Computed values

1. Li₄BiFeTe₂O₁₂ (P1, #1), (1-10) surface: r²SCAN (remark: may be polar) surface energy 1.01 J/m2